When a lead atom occupying a gallium lattice site (Pb_Ga) in chalcopyrite copper gallium telluride (1 of 8 replaced) is calculated with DFT (PBEsol), the substitution energy E_sub is 1.10 eV.

When V substituting for Ti in a sheet of HfTi2Te6 (1 in 8) is calculated with r2SCAN+rVV10 (remark: doubtful: it includes the strain energy of another functional's geometry), the substitution energy E_sub is 1.05 eV.

When a boron atom occupying a carbon lattice site (B_C) (site 5 of 8) in Zr3Si5C8 in P3m1, #156 (1 of 24 replaced) is calculated with r2SCAN meta-GGA, the unit-cell edge length a is 3.268 Å, the lattice parameter c is 21.87 Å, the average distance from the dopant site to its 3 nearest neighbors is 2.035 Å and the ΔV_atom/V_atom is 0.822 %.

When a neutral Ir vacancy in IrZnGa4 in I4/mcm (24-atom cell) is calculated with HSE06 hybrid DFT, the density of electronic states g(E) within roughly 0.4 eV on either side of the Fermi level is 0.330 states/eV per atom.

We ran r2SCAN meta-GGA on a neutral lithium monovacancy (V_Li) in LiCrS2 in C2/m, #12 (supercell of 32 atoms) (remark: doubtful) and found that its total spin magnetic moment of the cell is 0.000 μB and its largest atomic spin magnetic moment is 2.654 μB.

When a (11-20) film of BaMgAu2 (≈14-Å-thick layer with the outermost Au substituted by Pd, indices in the ordered crystal's lattice basis) is calculated with HSE12, the electron work function is 2.95 eV.

When a neutral zinc monovacancy (V_Zn) in Pt5ZnAl2 in Cmmm, #65 (relative to the pure elements, supercell of 32 atoms) is calculated with HSE06 hybrid DFT (remark: doubtful: it includes the strain energy of another functional's geometry), the defect formation energy is 2.36 eV.

We ran vdW-DF3-opt1 on the Hf2TiSiC4(11-20) surface in P3m1, #156 (film 6.8 angstroms in thickness) and found that its calculated band gap Eg is 0.64 eV.

When neutral hydrogen in an interstitial position (H_i) in ScRuRh2B in P4/mmm, #123 (relative to the pure elements, supercell of 30 atoms) is calculated with r2SCAN+rVV10, the defect formation energy is -0.54 eV.

We ran B3LYP on neutral helium in an interstitial position (He_i) in CsInF3 in R-3, #148 (supercell of 30 atoms) and found that its calculated largest energy gap near the Fermi level is 4.525 eV and its calculated occupied-unoccupied gap is 4.525 eV.

We ran mTASK on ReGaSi in P4/nmm, #129 and found that its calculated band gap Eg is 0.47 eV.

When the defect wurtzite HC2N3(110) surface (film 11.6 angstroms in thickness) is calculated with HSE12s, the calculated direct band gap is 4.946 eV.